crystal; space group; system; functional; remark; result
wurtzite CdS; P63mc; interstitial Fe; HSE06 hybrid DFT; "a lower state may be missing; less sure for a partly filled d or f shell; this method missed its lab check"; "(+1/+2) charge transition level above the VBM 1.52 eV; (+1/+2) charge transition level below the CBM 0.70 eV"
shorted thin-film capacitor of wurtzite-structured Al0.67Sc0.33N(0001) with Ti-terminated TiN(111) as top and bottom electrodes; -; monodomain layer 16 cation planes thick, lower-fraction cation ordered into zigzag chains, abrupt junctions, B1-phase TiN strained to be commensurate with the layer, plane index rising toward the interface P points to; r2SCAN+rVV10; "not checked against measurements; the electrode is strained by up to 5.6%"; "local density of states at the Fermi energy in cation plane 1 0.054 per eV per cation; local density of states at the Fermi energy in cation plane 2 0.0076 per eV per cation; local density of states at the Fermi energy in cation plane 3 0.00079 per eV per cation; local density of states at the Fermi energy in cation plane 4 8.9e-05 per eV per cation; local density of states at the Fermi energy in cation plane 5 1.5e-05 per eV per cation; local density of states at the Fermi energy in cation plane 6 2.2e-06 per eV per cation"
m-ZrO2; -; complex formed by H at an interstitial site and H at an interstitial site, q = 0; r2SCAN meta-GGA; such values missed their lab check, which had only other elements; Zr 3d E_B(defective) − E_B(pristine) in the initial-state picture for an atom 4.3 Å from the defect centre -0.10 eV
α-cristobalite SiO2(101) with 4.9 single Si-OH groups per nm²; -; "reaction Hf-O-H* + SiH3(NiPr2) → Hf-O-SiH3* + HNiPr2 (next cycle's ligand exchange; following O-H* + HfCl4 → O-HfCl3* + HCl and then O-HfCl3* + H2O → O-HfCl2(OH)* + HCl and then O-HfCl2(OH)* + H2O → O-HfCl(OH)2* + HCl and then O-HfCl(OH)2* + H2O → O-Hf(OH)3* + HCl; the grafted Hf is bonded to one O and one OH of the surface), A = 1.63 nm² per surface cell"; HSE06-D3(BJ)//r2SCAN+rVV10; not checked against measurements; "adsorption energy of the reactant before it reacts (negative values mean binding) -0.85 eV; E_rxn (separated products vs. separated reactants) -0.73 eV; ΔE_rxn from the separated reactants to the separated products, at the most favourable site found -0.84 eV; reaction energy ΔE, separated reactants → adsorbed products (before desorption) -1.49 eV; product desorption energy 0.75 eV"
beta-MoSi2; P6222; P on Si's site; r2SCAN with HSE06 band edges; "a further charge may be stable; this method missed its lab check"; "highest stable charge q 1 e; lowest value of q among the stable charge states 0.00 e"
gas-phase reaction TiF2(OH)2 → TiF(OH)2 + F; -; -; PBE0-D3(BJ); -; "bond dissociation enthalpy at 298 K 547.1 kJ/mol; molar reaction entropy Δ_rS_m at 298 K and 1 bar 135 J/(mol K)"
polar orthorhombic (Pca21) ZrO2 with Si on 6.25% of the cation sites; -; (111) film at -1% biaxial strain, one quasi-random Zr30Si2O64 cell, uniform polarization reversal with oxygen crossing the cation planes, through Pbcm; DFT-LDA; "the same calculation in r2SCAN+rVV10 missed its lab check; real films switch at far lower fields"; "intrinsic coercive field from the maximum slope of the switching path, forward 20.2 MV/cm; intrinsic E_c from the steepest slope of the path (backward) 15.0 MV/cm"
Ti(NH3)Br4/TiN(100) with mixed N/Ti termination; -; -; rev-vdW-DF2; this method missed its lab check; formation energy taking Ti(s), HBr(g), NH3(g) and H2(g) as the reference states -9.56 eV
fourth transition state in the aqueous cleavage of the Si-O bond of SiF3-OSi(OH)3 (a cluster model of SiO2) by H2F3⁻; -; "3 further explicit waters, etchant at 1 mol/L, associative path; at this point: Si-O breaks and H transfer"; B3LYP-D4/C-PCM; -; "d(Si–O) for the bond to the leaving group 3.131 Å; magnitude of the imaginary frequency ν‡ 54 cm-1"
AlHCl2 adsorbed on the Ni (111) facet; -; -; rev-vdW-DF2; some starts fell apart, so it may be short-lived; "shortest Al-Ni distance (adsorbate Al, surface Ni) 2.38 Å; shortest Cl-Ni distance (adsorbate Cl, surface Ni) 2.33 Å; d_Al–Cl of the adsorbed species 2.28 Å; d_Al–H of the adsorbed species 1.58 Å"
AlMe2Cl adsorbed on hydroxylated wurtzite ZnO(0001), with 5.6 bridging OH per nm²; -; associative (non-dissociative) adsorption at 0.92 nm⁻²; r2SCAN+rVV10; "not checked against measurements; the slab has an unscreened polarization field; counts from the monomer, though the vapour can be largely dimers; at best metastable, as a reacted form is lower in r2SCAN+rVV10; a bond of the surface opens"; E_ad (negative values indicate attraction to the surface) -3.19 eV
Ru(0001) surface with a 1/4 ML p(2×2) oxygen adlayer in hcp hollow sites; -; "surface Ru atom (bonded to 9 Ru, and to Cl of the adsorbate; 1.2 Å below the adsorbate-free surface's top heavy atom) beside intact adsorbed MoOCl4, coverage = 0.99/nm2"; r2SCAN+rVV10; at best metastable, as a reacted form is lower; "d_min(Ru–Ru) 2.59 Å; largest bond length d(Ru–Ru) 2.74 Å; surface–adsorbate Ru–Cl bond length 2.45 Å"
clean NiSi(010) (Pnma setting, b the shortest axis); -; MoOCl4 adsorbed, supercell area 1.13 nm², p_gas = 10 Pa; transition-state theory on r2SCAN+rVV10; "not checked against measurements; the slab has a lower form"; log10(equilibrium coverage) of the molecularly adsorbed species at 250 °C, as a fraction of sites and with reactions neglected 0.0
a-HfO2/a-InGaZn4O7 stack; -; "Zn atom (bonded to 5 O at 2.04 to 2.17 Å; 1.7 Å into the amorphous HfO2 from the interface) in a stack"; r2SCAN ΔSCF on HSE06 geometries; "atoms' shifts narrowly missed their lab check; one small model of the interface; includes this model's interface dipole"; zinc 2p binding energy minus its average over the interior of the amorphous InGaZn4O7 layer -0.15 eV
wurtzite-structure Al0.75Sc0.25N with 2.08% of its cation sites occupied by In; -; relaxed lattice parameters and positions (zero stress), one Al35Sc12InN48 SQS, no configurational averaging; r2SCAN+rVV10; -; "ε_⊥^S (static, E ⊥ c) 9.12; static dielectric constant along c at fixed strain 11.94"
gas-phase reaction Nb(NtBu)(OiPr)3 → Nb(NtBu)H(OiPr)2 + Me2CO; -; -; ωB97M-V//PBE0-D3(BJ); not checked against measurements; "reaction enthalpy at 298 K 193.1 kJ/mol; reaction free energy at 298 K and 1 bar 131 kJ/mol; reaction free energy at 500 K and 1 bar 88 kJ/mol; reaction free energy at 700 K and 1 bar 45 kJ/mol"
layered hexagonal Ga0.75Sc0.25N alloyed with La (2.08% of the cation sublattice), flat layers imposed; -; relaxed lattice parameters and positions (zero stress), one Ga35Sc12LaN48 SQS, no configurational averaging; r2SCAN+rVV10; not checked against measurements; total energy difference with respect to the wurtzite phase 270.7 meV per formula unit
beta-Si3N4; -; complex formed by a P substitutional on Si and a P substitutional on Si, charge -1, spin 1/2, about C1 symmetry, nucleus: N with 2 Si at 1.64 Å, 2.45 Å from the atom with the most spin; DD-PBE0 on HSE06 geometries; this charge is never the stable one; "¹⁴N isotropic hyperfine coupling constant 35.6 MHz; ¹⁴N anisotropic hyperfine constant b (A∥ = a + 2b) 4.49 MHz; e²Qq/h (¹⁴N) -1.36 MHz; Voronoi spin population of the atom 0.102 electrons"
Ir; Fm-3m; (100) surface, 15.4 Å slab, relaxed in the 1×1 cell, cut between atomic planes 1.92 Å apart, for the Ir atom 1.81 Å below the outermost atom; r2SCAN meta-GGA; -; "outward displacement from the ideal bulk position 0.03 Å; magnitude of the lateral shift from the unrelaxed bulk position 0.00 Å; q_Bader 0.08 e; minimum Ir-Ir distance 2.642 Å"
(100) silicon substrate, originally bare with buckled dimers in a p(2×2) pattern, that has taken up 13.5 × 10¹⁴ F atoms cm⁻²; -; recoil ejection of SiF3 from the surface, outward momentum normal to the surface imparted to the entire SiF3 moiety, attached via 1 Si–Si bond with its Si lying 1.24 Å beneath the topmost atom, 1.18 nm² simulation cell, 0 K; r2SCAN meta-GGA; this method missed its lab check on differences between elements' cohesive energies; neutral SiF3 removal energy at frozen geometry 3.08 eV
intermetallic Al3Ni; Pnma; Al-rich by 0.2 at.%; RPBE + dilute-defect thermodynamics; the same calculation in r2SCAN missed its lab check on diffusion in compounds; "effective activation energy of Al vacancy diffusion along the c axis at 300 °C (formation + migration) 2.04 eV; effective activation energy of Al interstitial diffusion along the c axis at 300 °C (formation + migration) 2.17 eV; effective activation energy of Ni interstitial diffusion along the c axis at 300 °C (formation + migration) 3.30 eV"
bare (110) face of molybdenum; -; "reaction C6H13* + H2 → C6H14 + H* at a full inhibitor layer of hexanethiol (bound by HexSH → C6H13* + S* + ½ H2; 2.6 per nm²), supercell area 1.54 nm², p_gas = 10 Pa"; transition-state theory on r2SCAN+rVV10; this method missed its lab check on layers' densities and losses; "activation energy of the reaction from the adsorbed state, from the local Arrhenius slope at 250 °C 0.13 eV; log10 of the pre-exponential factor for the reaction from the adsorbed state in s⁻¹ at 250 °C 10.1; log10 of the first-order rate constant for reaction of the adsorbed species, in s⁻¹, at 250 °C 8.8; base-10 logarithm of the reverse rate coefficient in s⁻¹ at 250 °C 4.1; E_a for desorption of the gaseous product (Arrhenius, 250 °C) 0.58 eV; lg(A/s⁻¹), desorption of the gaseous product, T = 250 °C 16.3"
Pt; Fm-3m; decohesion at a (111) layer of copper atoms substituting for platinum, Cu coverage 3.72 atoms nm⁻² or 1 per 4 primitive 1×1 cells, no net cell charge, cleavage through a 2.27 Å interlayer gap; PBEsol on rescaled r2SCAN geometries; the same calculation in r2SCAN missed its lab check; "relaxed ΔW_sep per Cu atom (bulk-to-surface E_seg, negative if embrittling) 0.37 eV; change in relaxed work of separation ΔW_sep/W_sep,0 relative to the pure crystal 6.0 %"
bare W(110); -; "tricarbonyl(cycloheptatriene)molybdenum adsorbed on a full inhibitor layer of (dimethylamino)trimethylsilane (bound by SiMe3(NMe2) → SiC5H14N* + ½ H2; 2.0 per nm²), 1.48 nm² cell"; optB88-vdW//r2SCAN+rVV10; not checked against measurements; non-dissociative adsorption energy (negative if bound) -0.80 eV
the second transition state in the aqueous cleavage of the Si-O bond of SiF3-OSi(OH)3 (a cluster model of SiO2) by HO2⁻ (keeping its O-O bond); -; "3 further explicit waters, etchant at 1 mol/L, associative path; at this point: H transfer"; B3LYP-D4/C-PCM; -; "d(Si–O) for the bond to the leaving group 1.617 Å; magnitude of the imaginary frequency ν‡ 305 cm-1"
CHCO on CH3C/Rh(111) at a precoverage of 6.0 CH3C/nm²; -; in-plane cell area 1.01 nm²; rev-vdW-DF2; this method missed its lab check on clean surfaces; "formation energy relative to CH4(g), H2O(g) and H2(g) 2.43 eV; change in adsorption energy relative to the clean surface (positive = weaker binding) 0.00 eV"
monoclinic HfO2; P2_1/c; complex formed by a Zr substitutional on Hf and a missing O atom, O site with Hf coordination number 4 and average bond distance 2.20 Å, supercell moment 1 μB for charge +1, 0 μB for charge 0, metastable atomic arrangement for charge +1; HSE06 hybrid DFT; -; "(0/+1) charge transition level above the VBM 3.65 eV; donor ionization energy (0/+1) 2.07 eV"
TiSi(210) surface reaction SiI2* → SiI* + I* (Si-terminated slab, cell edges b < c < a); -; -; RPBE//rev-vdW-DF2; the top lies below the separated reactants or products; apparent activation barrier, referenced to the gas-phase reactant -1.68 eV
two-atom system of uncharged N and W in free space; -; lowest state found, impact parameter b = 0, vs. E_cm; scalar-relativistic LDA; not checked against measurements; "r_min(E = 300 eV) 0.658 Å; r_min(E = 1000 eV) 0.4584 Å; r_min(E = 3000 eV) 0.3093 Å"
interstitial H in amorphous In-Ga oxide (In:Ga = 2:1); -; charge -1, as a hydroxyl whose O is bonded to In at 2.11 Å, Ga at 2.18 Å, In at 2.29 Å, with the next O 2.09 Å from H; r2SCAN meta-GGA; "a learned potential made the glass; this method's wavenumbers just missed their lab check"; "harmonic O-H stretching frequency 3512 cm-1; O–H bond length 0.978 Å; net charge on H by Bader partitioning 0.61 e"
InGaZnO4 (amorphous, low density, 5.53 g/cm³); -; "In atom (bonded to 5 O; 3.81 Å from the defect) at interstitial H (charge -1; as H on metal; nearest metals In at 1.9 Å, In at 2.0 Å, In at 3.6 Å, In at 3.7 Å and In at 3.7 Å)"; HSE06 on r2SCAN geometries; "such values missed their lab check, which had only other elements; a learned potential made the glass; usually not the lowest form at this charge"; C_Q(¹¹⁵In) 158 MHz
wurtzite-structure Al0.75Sc0.25N with 16.7% of its cation sites occupied by Y; -; zero stress, single Al28Sc12Y8N48 SQS, lowest-energy unconstrained switching path found, 48 f.u. reversed; r2SCAN+rVV10; -; "transition-state volume per cation 24.78 Å3; c/a ratio at the saddle point 1.487; calculated bandgap (at the transition state) 3.02 eV"